Calculated properties

Formula  Symmetry  Method  Computed VBM–CBM gap [eV]
InIr2Zr2  P4/mbm, No. 127  r²SCAN  0.00